Calculated properties

HSE06 predicts that a Li atom occupying an Al lattice site complexed with a Mg atom occupying an Al lattice site in wurtzite aluminum nitride (charge -1, spin 1, about Cs symmetry, nucleus: Al with 4 N at 1.84 to 1.90 Å, 3.87 Å from the atom with the most spin, mean of 2 alike) (remark: the isotropic part lacks core polarization) has an isotropic ²⁷Al HFCC of -13.3 MHz and a b(²⁷Al) = (A∥ − A_iso)/2 of 0.58 MHz.